PET-MAD-S 1.6 (machine-learned potential) gives Hf₂Si₂TeSe (space group P4mm) a B_0 of 54 GPa.
GGA-PBEsol predicts that TaVTi4Ga2 (space group I4/mmm) has a B_0 of 140 GPa.